Crystal, Symmetry, System, Functional, Remark, Result
the reaction H2O* → OH* + H* on Ir(211) precovered with 1.6 hfac per nm², -, "1.82 nm² cell, hfac: hexafluoroacetylacetonate", r2SCAN+rVV10//rev-vdW-DF2, the same calculation in rev-vdW-DF2 missed its lab check on clean surfaces' barriers, activation energy from the adsorbed reactant 1.02 eV; reverse E_a relative to isolated adsorbed products 1.34 eV
Ga1 In1 O4 Zn1, -, "O knock-on, layered, Ga/Zn-ordered structure, axes b < a < c, bonded to 3 In and 1 Zn, 182-atom cell at 0 K, kicked along [-0.12 -1 0.98], 48° from pointing at a bonded neighbour, on a line that passes 0.6 Å from the Ga atom 4.5 Å ahead, one trajectory after a recoil of 15.7 eV", r2SCAN molecular dynamics, "may be off, as a trajectory didn't conserve energy well", PKA displacement magnitude Δr(t = 2.45 fs) 0.33 Å; PKA displacement magnitude Δr(t = 4.09 fs) 0.55 Å; PKA displacement magnitude Δr(t = 5.76 fs) 0.76 Å; PKA displacement magnitude Δr(t = 8.39 fs) 1.05 Å; PKA displacement magnitude Δr(t = 12.41 fs) 1.43 Å; PKA displacement magnitude Δr(t = 18.44 fs) 1.90 Å
amorphous In-Zn-O with In:Zn = 2:1, -, "In atom (bonded to 5 O; 3.87 Å from the defect) at an O vacancy with one H 3.7 Å away (charge -1; as H on metal; the missing O was bonded to 1 In and 2 Zn; the metals nearest to the vacant site are Zn at 1.7 Å, In at 1.8 Å, Zn at 1.8 Å, Zn at 3.0 Å and In at 3.4 Å)", LAK on r2SCAN geometries, "such values missed their lab check, which had only other elements; a learned potential made the glass; it may ionize in a larger cell; metals trap two of the electrons, and in HSE06 such forms are almost never as stable as charge +1", C_Q(¹¹⁵In) 158 MHz
monoclinic ZrO₂, P2₁/c, "Y–C defect pair (Y_{Zr}–C_{O}), charge -1, on the O site with 4 Zr at 2.15 to 2.27 Å, atom: C with 1 O at 1.57 Å, 3 Zr at 2.09 to 2.32 Å and 1 Y at 2.44 Å, part of the defect", PBEsol ΔSCF on r2SCAN geometries, "such values missed their lab check; less sure, as charge may have moved towards the hole", C 1s core-level binding energy shift relative to interstitial C in charge state +4 -8.80 eV
aqueous deprotonation reaction [Pb(HSO₄)(H₂O)₆]⁺ → [Pb(SO₄)(H₂O)₃] + H⁺ + 3 H₂O, -, "ligand, in any protonation state: sulfate", PBE0-D3(BJ)/SMD//B3LYP-D4 with 12 explicit outer waters, the same calculation in ωB97M-V/SMD missed its lab check; the method's mean absolute error on like measurements is 2.2 log units, negative base-10 logarithm of the acid dissociation constant at 25 °C -0.2
a single Bi adatom at a close-packed step of Mo(110), -, -, transition-state theory on r2SCAN+rVV10, this method missed its lab check on barriers; the slab's magnetism may be an artefact, "jump rate per path parallel to the step at its foot, 25 °C 43000 s⁻¹; jump rate per path parallel to the step at its foot, 100 °C 1.4e+06 s⁻¹; jump rate per path parallel to the step at its foot, 250 °C 7e+07 s⁻¹; jump rate per path parallel to the step at its foot, 400 °C 6.2e+08 s⁻¹"
amorphous In-Ga-O with In:Ga = 1:5, -, "O atom (bonded to 3 Ga; 2.87 Å from the defect) at an O vacancy holding one H (charge -1; as H on metal; the missing O was bonded to 1 In and 2 Ga; nearest metals Ga at 1.8 Å, In at 2.1 Å, Ga at 2.1 Å, Ga at 3.4 Å and Ga at 3.6 Å)", LAK on r2SCAN geometries, "such values missed their lab check; a learned potential made the glass; metals trap two of the electrons, and in HSE06 such forms are almost never as stable as charge +1", electric quadrupole coupling constant C_Q of the O-17 nucleus 5.24 MHz
hydrolysis by water of the Si-Si bond of SiH₃-SiH₃ in aqueous solution (cluster model of silicon), -, "4 further explicit waters, in pure water, associative path", r2SCAN-D4/SMD//B3LYP-D4, this method missed its lab check, Δ‡G at 25 °C (greatest increase from the reactants or any preceding local minimum) 120.4 kJ/mol; lg(k/s⁻¹) per bond from Eyring theory in pure H2O at 25 °C -8.3
the second transition state in the aqueous oxidation of the Si-Si bond of SiHF2-SiH3 (a cluster model of silicon) by H2SO5, -, "3 further explicit waters, etchant at 1 mol/L, its parts already together, multistep oxidation; at this point: Si-O forms, Si-Si breaks, O-O breaks and H transfer", ωB97M-V/SMD//B3LYP-D4, -, Wiberg bond order between the central Si and the leaving Si 0.75; intrinsic atomic orbital partial charge on the central silicon atom 1.39 e; IAO-derived partial atomic charge on the Si being displaced 0.33 e
beta-Ga₂O₃, -, "Au-for-Ga substitution (Au_{Ga}), octahedral Ga site, neutral, 1e20 defects/cm³", PBEsol (partly with r2SCAN force constants) + T-matrix and Boltzmann transport, the same calculation in r2SCAN missed its lab check; the longest shear waves are probably too slow, average inverse phonon lifetime due to defects at 1 THz 0.72 ns⁻¹
Si vacancy with added 2 H near the interface of pseudomorphic Si0.5Ge0.5 on Si(001), -, 3.4 Å into the Si from interface 1, HSE06, one site in one model; not checked against measurements, binding energy (positive if bound) relative to 2 separate atoms of interstitial H 6.8 Å into the Si (Fermi level at the VBM of Si0.5Ge0.5) 4.34 eV; binding energy (positive if bound) relative to 2 separate atoms of interstitial H 6.8 Å into the Si (Fermi level at mid-gap of Si0.5Ge0.5) 4.51 eV; binding energy (positive if bound) relative to 2 separate atoms of interstitial H 6.8 Å into the Si (Fermi level at the CBM of Si0.5Ge0.5) 3.36 eV
the gas-phase protolysis Ir(acac)(CO)2 + HBr → IrBr(CO)2 + Hacac, -, "Hacac: acetylacetone (enol), acac: acetylacetonate", ωB97M-V//ωB97X-D3(BJ), this method missed its lab check on activation energies; the saddle lies below the separated products, "enthalpy of activation at 298 K (singlet pathway, from separated reactants) 55.7 kJ/mol"
4H-SiC, -, "Ni-for-Si substitution (Ni_{Si}), 4H polytype, hexagonal (h) Si site, charge -2, 2 unpaired electrons, no free-carrier scattering, averaged over directions", PBEsol (partly with r2SCAN force constants) + T-matrix and Boltzmann transport, "the same calculation in r2SCAN missed its lab check on dopants that give free carriers; the defect's scattering is probably a little low; leaves out scattering by the defect's spin or reorientation; rough, as it's largely extrapolated to long waves; from a small supercell, whose images affect the defect strongly; the force constants are rough; sensitive to a small gap between the defect's levels", lattice part of the thermal conductivity at 300 K with 1 × 10²¹ defects per cm³ 15.3 W/(m K)
amorphous SiO₂ with a monoclinic HfO₂(001) overlayer, -, O atom (bonded to 2 Si at 1.70 to 1.71 Å and 1 Hf at 2.43 Å; 1.6 Å from the defect's centre; 0.5 Å into the amorphous SiO2 from the interface) at an O vacancy (charge +2; 0.6 Å into the amorphous SiO2 from the interface) in a stack, r2SCAN ΔSCF on HSE06 geometries, atoms' shifts narrowly missed their lab check; one small model of the interface; atoms move off their sites; includes this model's interface dipole, O 1s core-level shift relative to the mean binding energy inside the defect-free monoclinic HfO₂ 3.21 eV
step Rh(CH₂CHCH₂)₃* + O* → Rh(CH₂CHCH₂)₂* + CH₂CH(CH₂)O* on Rh(211) with a preadsorbed O coverage of 7.9 nm⁻², -, 1.78 nm² cell, RPBE//rev-vdW-DF2, "the barrier may be far too high, as the path may not begin at the reactant's lowest pose; the surface itself rearranges; the layer rearranges into a higher form than its reference, and a lower one may exist; only an estimate, as no saddle converged; it binds differently on the clean surface; the clean surface's cell may differ in width; the clean surface's value is doubtful", ΔE_TS relative to the clean surface (gas-phase reference for both) 4.51 eV
adsorbate-free AlSb(110), -, "reaction H2O(g) → OH* + H* (dissociative adsorption; OH goes to the Al atom and H to the Sb atom) at two bonded surface atoms (bare Al and bare Sb), 1.61 nm² cell", r2SCAN+rVV10, -, bond distance of the new O-Al bond in the product state 1.70 Å; bond distance of the new H-Sb bond in the product state 1.77 Å
Al(CH₃)₂Cl* → Al(CH₃)₂* + Cl* on Al/Rh-terminated RhAl(110) with 3.0 preadsorbed CH₂CHCH₂ per nm², -, 1.01 nm² cell, rev-vdW-DF2, -, "stretched Al-Cl bond length in the TS geometry (bond breaking) 2.78 Å; transition-state imaginary-mode wavenumber with immobile slab atoms, sign dropped 28 cm^-1; net charge on the adsorbate at the saddle point (Bader partitioning) -0.10 e; zero-point energy contribution to the forward activation barrier -0.02 eV"
vacant O site near the interface of the Hf₀.₅Zr₀.₅O₂/SiO₂ stack on the (001) face of Si, -, "1.7 Å into the amorphous Hf0.5Zr0.5O2 from interface 2, the first interface of SiO2 with Hf0.5Zr0.5O2, at a site bonded to 3 Hf", HSE06, one site in one model; not converged with the cell's size; a lower structure may be missing; this method missed its lab check, "effective electron correlation energy, U_eff, of the defect in charge state +1 -0.08 eV"
substitutional Zr on the Ti site in amorphous Ti₄₂Si₈N₅₀, -, mean over sites, RPBE on r2SCAN geometries, not checked against measurements; a learned potential made the glass; other atoms move most in some hops; sites were chosen for an easy hop of the host's atom, vacancy-hop activation energy relative to Ti self-diffusion (migration barrier difference minus binding energy) -0.23 eV
dimerized Ge(100)-(2×1) with one terminal Ge-I bond per dimer atom, -, "etch step (*Ge)2(*GeI)GeI + HI(g) → (*Ge)2GeI2 + *GeHI (HI breaking the Ge-Ge dimer bond), 1.28 nm² cell", transition-state theory on rev-vdW-DF2//r2SCAN+rVV10, r2SCAN+rVV10 missed its lab check on barriers, log10 of the elementary-step rate per free surface site in s⁻¹ from the gas at p = 1 Torr and T = 25 °C -25.7; log10 of the elementary-step rate per free surface site in s⁻¹ from the gas at p = 1 Torr and T = 250 °C -13.4; log10 of the elementary-step rate per free surface site in s⁻¹ from the gas at p = 1 Torr and T = 600 °C -6.7; log base 10 of the per-second reaction rate constant of the adsorbed species at 25 °C -19.6; log base 10 of the per-second reaction rate constant of the adsorbed species at 250 °C -6.0
sapphire (Al₂O₃), -, "vacancy–N defect pair (Vac_{O}–N_{O}), net spin 1 μB at charge +2 and 0 μB at charge +1, in a metastable form at charge +1", DD-r2SCAN, such values missed their lab check, "Franck–Condon energy E_FC in final charge state +2, from the ground-state geometry of initial charge state +1 1.65 eV; Huang–Rhys factor for lattice relaxation after the charge-state change +1 → +2, evaluated in charge state +2 25; effective phonon energy ħΩ in charge state +2, along the +2/+1 configuration coordinate 59 meV; Franck–Condon energy E_FC in final charge state +1, from the ground-state geometry of initial charge state +2 1.68 eV; Huang–Rhys factor for lattice relaxation after the charge-state change +2 → +1, evaluated in charge state +1 24; effective phonon energy ħΩ in charge state +1, along the +2/+1 configuration coordinate 64 meV"
ordered Hf₀.₅Zr₀.₅O₂, Pc, "W–La defect pair (W_{Hf}–La_{Hf}), polar orthorhombic phase, Hf and Zr in alternate (001) planes, charge -2, spin 3/2, about C1 symmetry, nucleus: O with 1 Hf at 2.01 Å and 2 Zr at 2.02 to 2.15 Å, 2.91 Å from the atom with the most spin", PBEsol on HSE06 geometries, -, ¹⁷O hyperfine coupling (A_xx + A_yy + A_zz)/3 -6.59 MHz; ¹⁷O anisotropic HFCC A_aniso (A∥ = A_iso + 2A_aniso) -0.72 MHz; ¹⁷O nuclear quadrupole coupling e²Qq/h -0.98 MHz; spin-up minus spin-down electron count in the atom's Voronoi cell 0.029 electrons
α-cristobalite SiO₂(101) surface with 4.9 single silanol groups per nm², -, "band of the bend of OH bonded to Al and Si (one mode per cell) at the reacting site after the step O-SiMe3* + AlCl3 → O-AlCl2* + SiMe3Cl (earlier: SiMe3(NMe2) binds at O-H and loses NMe2 as HNMe2), 1.6 nm² cell", PBEsol, not checked against measurements; the product may have lower forms, IR intensity per cell with the field normal to the surface 69 km/mol
A-La₂O₃, -, "Fe-for-La substitution (Fe_{La}), net spin 4 μB at charge -1 and 3 μB at charge -2", DD-r2SCAN, it has rearranged away from the named sites; one vibration describes it poorly; such values missed their lab check, "Huang–Rhys factor for lattice relaxation after the charge-state change -2 → -1, evaluated in charge state -1 44; effective phonon energy ħΩ in charge state -1, along the -1/-2 configuration coordinate 39 meV; effective phonon energy ħΩ in charge state -2, along the -1/-2 configuration coordinate 19 meV"
amorphous In-Ga-O with In:Ga = 3:1, -, "O atom (bonded to 3 In and 1 Ga at 1.90 to 2.35 Å), defect-free, quenched sample 8", r2SCAN with semicore states, such values missed their lab check; a learned potential made the glass, electric quadrupole coupling constant C_Q of the O-17 nucleus 1.48 MHz
C, Fd-3m, "N on C's site next to Si on C's site, charge 0, spin 1/2, about Cs symmetry, nucleus: C with 4 C at 1.48 to 1.55 Å, 1.48 Å from the atom with the most spin, mean of 2 alike", r2SCAN on HSE06 geometries, -, spin-up minus spin-down electron count in the atom's Voronoi cell -0.006 electrons
gas-phase abstraction Sc(Me-amd)Cp2 + H → Sc(CH3NC(CH3)NCH2)Cp2 + H2, -, "Me-amd: N,N'-dimethylacetamidinate", PBE0-D3(BJ)//ωB97X-D3(BJ), the same calculation in ωB97M-V missed its lab check on transition metals' reaction enthalpies, enthalpy of reaction at 298 K -74.5 kJ/mol
beta-Si₃N₄, -, "vacancy–C defect pair (Vac_{N}–C_{N}), on the N site with 3 Si neighbours at a mean 1.73 Å and the N site with 3 Si neighbours at a mean 1.74 Å, net spin 0 μB at charge 0 and 1 μB at charge -1", DD-r2SCAN + one-dimensional multiphonon theory with HSE06 coupling, "one vibration describes it poorly; from an extrapolated curve; such values missed their lab check badly, and real capture can be far faster", σ_n(T = 300 K) for direct multiphonon capture of an electron at a defect of charge 0 5.1e-18 cm²
*AlI₃ → *AlI₂ + *I on Ni₂Al₃(10-11) (Al-terminated), -, -, rev-vdW-DF2, this method puts whole depositions too far uphill, ΔE_rxn (species adsorbed separately) -0.09 eV
a-Al₂O₃ on a-InGaZnO₄, -, O atom (bonded to 3 Al at 1.75 to 2.01 Å; 3.2 Å from the defect's centre; 3.0 Å into the amorphous Al2O3 from the interface) at an O vacancy with added S (charge +2; 5.6 Å into the amorphous Al2O3 from the interface) in a stack, PBEsol ΔSCF on HSE06 geometries, atoms' shifts narrowly missed their lab check; one small model of the interface; includes a wider rearrangement of the stack, "ΔBE (O 1s, same atom, with defect minus without) 0.43 eV; O 1s binding-energy shift excluding final-state screening, vs. the same atom with no defect 0.58 eV; ΔE_B^final(O 1s), screening term only, vs. the same atom without the defect -0.15 eV"
Ga1 N1, -, "Fe–Ca defect pair (Fe_{Ga}–Ca_{Ga}), charge -1, spin 5/2, about Cs symmetry, nucleus: Fe with 4 N at 1.89 to 2.00 Å, part of the defect and with the most spin", HSE06, "transition-metal guests' couplings missed their lab check; the orbital term is left out, and may be large", ⁵⁷Fe hyperfine principal value of smallest magnitude -14.7 MHz; intermediate-magnitude eigenvalue of the iron-57 hyperfine A-tensor -15.0 MHz; ⁵⁷Fe hyperfine A-tensor principal value (largest in magnitude) -15.7 MHz; core-polarization contribution to the ⁵⁷Fe isotropic hyperfine coupling constant -27.0 MHz
diffusion of the interstitial O along the coincidence interface of Al-terminated θ-CuAl2(001) with two sheets of graphene, -, "matched at 3:20 surface cells, rotated by 15°, graphene strained by 3.5% and -0.4%", rev-vdW-DF2, the same calculation in r2SCAN missed its lab check; an idealized interface, "activation energy for migration along [010] 1.57 eV; activation energy for migration along [-100] 1.57 eV; lowest-direction migration energy relative to bulk 0.49 eV; migration barrier in the easiest direction minus the bulk's, plus the segregation energy 0.07 eV"